First-principles data

[optB88-vdW on rev-vdW-DF2 geometries] clean monoclinic HfO2(-111), ordered monolayer of the carboxylic acid C12H22O2 (R-COOH → RCOO* + H*, R = undec-10-enyl, H* on a surface anion), 2.29 molecules per nm², 1 per cell (remark: not checked against measurements): reaction energy per molecule (from the uncoated surface and the gas, negative if favourable) = -3.72 eV
[rev-vdW-DF2] bare Cu(111), ordered monolayer of the alcohol C18H38O (R-OH → RO* + ½ H2, R = octadecyl), 4.55 molecules per nm², 1 per cell (remark: not checked against measurements): reaction energy per molecule (from the uncoated surface and the gas, negative if favourable) = -1.68 eV, reaction energy per area (from the uncoated surface and the gas, negative if favourable) = -7.7 eV/nm², work function of the uncoated surface = 5.07 eV
[BEEF-vdW on rev-vdW-DF2 geometries] bare α-Al2O3(0001), ordered monolayer of the phosphonic acid C10H6F17O3P (R-PO(OH)2 → RPO3H* + H*, R = 1H,1H,2H,2H-perfluorodecyl, H* on a surface anion), 2.56 molecules per nm², 1 per cell (remark: not checked against measurements; protons moved, so the layer isn't quite the equation's product; includes a rearrangement of the surface): reaction energy per molecule (from the uncoated surface and the gas, negative if favourable) = -4.65 eV